First-principles data

La2AgAuIn2Ga4 in C2 (-0.8% biaxial strain in the (001) plane) was studied in PET-OMat-S (machine-learned potential) (remark: without LO-TO splitting), where its highest phonon wavenumber at q = 0 (without LO–TO splitting) equals 223 cm-1.